Simulation summary

a freestanding HfO$_{2}$ membrane with (101) faces and 8 cation layers, derived from the polar oIII polymorph (Pca2_1) (biaxially strained by -1.5%, bare surfaces, polar axis [001]) was studied in r2SCAN+rVV10 (remark: not checked against measurements; it may have no barrier to the lower form; only metastable), where its vacuum level difference between the polar faces (positive minus negative) equals -2.87 eV. Within r2SCAN+rVV10, a freestanding Hf$_{0.5}$Zr$_{0.5}$O$_{2}$ membrane with (101) faces and 8 cation layers, derived from the polar oIII polymorph (Pca2_1) (polar c axis, alternating Hf/Zr planes, 1 × (O → 2 Cl) per 37 Å² surface cell on each side) (remark: not checked against measurements; it may have no barrier to the lower form; only metastable) is found to have a vacuum level difference between the polar faces (positive minus negative) of -1.80 eV. free-standing wz-GaN(0001) (bulk space group P6_3mc, thickness of 6 cation layers) (2 H⁺ on the negative surface balanced by as many OH⁻ on the positive surface, adsorbed in a 35 Å² (2×2) cell) was studied in PBEsol on r2SCAN+rVV10 geometries (remark: not checked against measurements; unsure, as the film's gap is nearly or fully closed in r2SCAN+rVV10; sensitive to the arrangement of H), where its vacuum level difference between the polar faces (positive minus negative) equals -2.67 eV. Within PBEsol on r2SCAN+rVV10 geometries, a freestanding ZrO$_{2}$ membrane with (011) faces and 12 cation layers, derived from the polar oIII polymorph (Pca2_1) (c as the polar axis, unpassivated) (remark: not checked against measurements; it may have no barrier to the lower form; only metastable) is found to have a vacuum level difference between the polar faces (positive minus negative) of -2.06 eV.